DFT results

A 2D sheet of SnZrTe4 was studied in DFT-PBEsol, where its density of states within about 0.2 eV of the Fermi energy equals 0.356 states/eV per atom.
Within DFT-PBEsol, SbGa3N2AsP in Cm is found to have a density of states within about 0.2 eV of the Fermi energy of 0.134 states/eV per atom.
Li3Hg in Fm-3m was studied in revPBE, where its density of states within about 0.2 eV of the Fermi energy equals 0.389 states/eV per atom, its average electron speed at the Fermi level equals 8.493 10⁵ m/s, its Hill-averaged shear modulus G_H equals 12.12 GPa, its aggregate Young's modulus Y (VRH) equals 32.41 GPa, its elastic stiffness constant C11 equals 36.88 GPa and its elastic stiffness constant C12 equals 31.28 GPa.
Within PBE+D3(BJ), GaSb3Se4Te2 in R3m (on the lattice of ScSb3Se4Te2) (remark: doubtful) is found to have a density of states within about 0.2 eV of the Fermi energy of 0.078 states/eV per atom.